DFT results

Crystal  Symmetry  Case  Method  Remark  Result
alpha-Al2O3  R-3c  Ge on Al's site next to Zn on Al's site, charge -1, spin 1/2, about C3 symmetry  HSE06  this charge is never the stable one  sum of Al atomic spin populations 0.02 electrons; sum of Ge atomic spin populations 0.41 electrons; sum of O atomic spin populations 0.57 electrons; sum of Zn atomic spin populations 0.00 electrons
wurtzite AlN  -  Mg_Al–Y_Al pair, charge state +1, total spin 1, approximate point group C1  DD-PBE0 on HSE06 geometries  -  sum of Al atomic spin populations -0.01 electrons; sum of Mg atomic spin populations 0.03 electrons; sum of N atomic spin populations 1.92 electrons; sum of Y atomic spin populations 0.05 electrons